Simulation summary

| compound | symmetry | method | result |
|---|---|---|---|
| Mn3SeS2 | Imm2 | r²SCAN+rVV10 | magnetic moment per atom 0.0 μ_B/atom |
| Lu2CI2 | P-3m1, #164 | r²SCAN+D4 with independent particles and r²SCAN+D4's gap | ion-clamped dielectric constant within the independent-particle approximation (IPA) 8.38; variation of the optical absorption onset with polarisation 0.21 eV |